- α-cristobalite SiO2(101) with 4.9 single silanols per nm², band of the Si-O stretch of OH bonded to Si (mixed with the motion of the slab's own bonds; bend of OH bonded to Si; the highest in wavenumber of 3 such; one mode per cell) at the reacting site after the step O-H* + Si(nPr)(OMe)3 → O-Si(nPr)(OMe)2* + MeOH, 1.6 nm² cell: r2SCAN+rVV10 (remark: not checked against measurements; the product may have lower forms) infrared intensity (per cell, field normal to the surface) 13 km/mol
- Co/Si-terminated CoSi2(110) with one outermost Co atom replaced by Ru: BEEF-vdW on rescaled rev-vdW-DF2 geometries (remark: the same calculation in rev-vdW-DF2 missed its lab check on pure metals) substitution energy (Ru taken from solid Ru, Co returned to ferromagnetic solid Co) -0.12 eV, segregation energy (from the like site 3.8 Å deep, negative if this site is favored) -0.89 eV
- wet chemical oxidation of the Ge-Si bond in SiGe (cluster model GeH(GeH3)2-SiH3) by HO2⁻ in water, 3 further explicit waters, etchant at 1 mol/L, multistep oxidation: LC-ωPBE-D3(BJ)/SMD//B3LYP-D4 (remark: this method missed its lab check; ωB97M-V's barriers for Ge and SiGe are far above those from measured etch rates) Gibbs energy barrier at 25 °C (largest rise from the reactants or any minimum reached first) 90.9 kJ/mol, log10 of the Eyring rate per bond in s⁻¹ (25 °C, 1 mol/L of etchant) -3.1
- Y–Os pair (neutral atoms, isolated), lowest electronic state found, relative to the separate atoms: scalar-relativistic CCSD(T) (remark: not checked against measurements; lacks spin-orbit coupling, which matters here) interaction energy (1.1 Å apart) 137.1 eV, interaction energy (1.2 Å apart) 83.06 eV, interaction energy (1.3 Å apart) 49.40 eV, interaction energy (1.4 Å apart) 28.26 eV, interaction energy (1.5 Å apart) 15.04 eV, interaction energy (1.6 Å apart) 6.946 eV
- GaN, Sb at the N position, charge +2, spin 1, about C1 symmetry, nucleus: N with 4 Ga at 1.91 to 1.98 Å, 3.16 Å from the atom with the most spin: PBEsol on HSE06 geometries (remark: the ground state is unsure) isotropic ¹⁴N hyperfine coupling a 5.08 MHz, axial ¹⁴N hyperfine coupling b (A∥ = a + 2b) 2.54 MHz, quadrupole coupling eQVzz/h of ¹⁴N 0.66 MHz, net spin on the atom (in its Voronoi cell) 0.102 electrons
- bare Ru(0001), ordered monolayer of the carboxylic acid C11H5F17O2 (R-COOH → RCOO* + ½ H2, R = 1H,1H,2H,2H-perfluorodecyl): BEEF-vdW on rev-vdW-DF2 geometries (remark: this kind of calculation missed its lab check) packing density with the lowest energy per molecule (out of 2.27, 2.65 and 3.17) 2.65 molecules/nm²
- reactant complex (RC) of CH3C(O)OH(g) + cyclo[OSiH2OSiH2](g) → CH3C(O)OSiH2OSiH2OH(g), singlet; second reactant: a molecular model of a siloxane ring of two Si; surface modeled: silica: PBE0-D3(BJ)//ωB97X-D3(BJ) (remark: not checked against measurements) enthalpy at 298 K relative to the separated reactants -59.3 kJ/mol
- Cl substituting for Si at the (112)[1-10] symmetric tilt grain boundary in C11b WSi2, one solute atom per 0.82 nm²: r2SCAN (remark: not checked against measurements; the solute relaxes over 1 Å off that site) segregation energy from a substitutional site in bulk WSi2 (negative if bound) (most stable site) -2.47 eV
- gaseous Ni(acac)2, 10 Pa in 100 Pa of N2, acac: acetylacetonate: unimolecular rate theory on r2SCAN-D4//PBE0-D3(BJ) (remark: the same calculation in ωB97M-V missed its lab check on main-group rates; the fastest channel needs a change of spin, so may be far slower; the program warned about an electronic state; a ground state's spin is unsure) log10 of an upper bound on the total one-step unimolecular decomposition rate in s⁻¹ (100 °C) -18.6, log10 of an upper bound on the total one-step unimolecular decomposition rate in s⁻¹ (200 °C) -10.0, log10 of an upper bound on the total one-step unimolecular decomposition rate in s⁻¹ (300 °C) -4.3, log10 of an upper bound on the total one-step unimolecular decomposition rate in s⁻¹ (400 °C) -0.3, temperature at which an upper bound on the total one-step unimolecular decomposition rate reaches 0.01 s⁻¹ 355 °C
- cubic diamond (C), Ge-vacancy complex, net spin 1 μB at charge -1 and 0 μB at charge -2: r2SCAN (remark: such energies were too low in their lab check) vertical emission energy if radiative (electron capture at charge -1) 1.95 eV, vertical photoionization energy (electron release from charge -2) 2.01 eV, vertical emission energy if radiative (hole capture at charge -2) 2.35 eV, vertical photoionization energy (hole release from charge -1) 2.41 eV
- layered hexagonal (held flat) AlN with Gd on 8.33% of the cation sites, clamped to the wurtzite phase's (0001) plane at +3% biaxial strain, one quasi-random Al44Gd4N48 cell: r2SCAN+rVV10 (remark: the same calculation in HSE06 missed its lab check; 4f levels left out) calculated band gap (counting any defect levels) 2.91 eV
- the aqueous cleavage of the Si-C bond of Si(OH)3-CH2CH2SiH3 (a cluster model of SiC or SiCO) by OH⁻, 3 further explicit waters, etchant at 1 mol/L, associative path: r2SCAN-D4/SMD//B3LYP-D4 (remark: this method missed its lab check) Gibbs energy barrier at 25 °C (largest rise from the reactants or any minimum reached first) 142.4 kJ/mol, log10 of the Eyring rate per bond in s⁻¹ (25 °C, 1 mol/L of etchant) -12.1
- indium zinc oxide (amorphous, 1 In per 5 Zn), In atom (with a share of the trapped electrons; neighbours O at 2.13, 2.14, 2.17 and 2.20 Å; nearest metal Zn at 2.68 Å; 2.29 Å from the defect) at an O vacancy (charge 0; the missing O was bonded to 1 In and 4 Zn; nearest metals Zn at 1.7 Å, Zn at 1.7 Å, In at 2.3 Å, Zn at 2.3 Å and Zn at 2.4 Å): HSE06 ΔSCF on r2SCAN geometries (remark: not checked against measurements; a learned potential made the glass; it may ionize in a larger cell) core-level In 3d binding-energy shift (relative to its element's mean in the defect-free film) -0.40 eV
- zinc blende Ge0.5Si0.5, In at the Si position: r2SCAN Bader charge of the In atom (defect charge 0) 0.41 e, Bader charge of the In atom (defect charge -1) 0.40 e
- gas-phase dissociative ionization e⁻ + Hf(MeCp)Me(OMe) → Hf(MeCp)(OMe) + CH3⁺ + 2 e⁻: ωB97M-V//ωB97X-D3(BJ) (remark: not checked against measurements; spin-contaminated) thermochemical threshold energy at 0 K 12.78 eV
- 10-cation-layer free-standing (11-20) slab of hexagonal wurtzite ZnO (P63mc), with 1 × (3 O replaced by 2 N) on each face per 29 Å² cell: one-shot HSE06 on r2SCAN+rVV10 orbitals and geometries (remark: not checked against measurements; the k-mesh can miss a band edge) ionisation energy (mean of both faces) 6.06 eV, electron affinity (mean of both faces) 3.85 eV, calculated band gap (counting any surface states) 2.20 eV